Simulation summary

Task: estimate the HSE result for YScTa2O8 [P1] (remark: doubtful: it includes the strain energy of another functional's geometry).
Answer: energy of mixing from ScTaO4 and YTaO4 in the Pc structure 30.87 meV/atom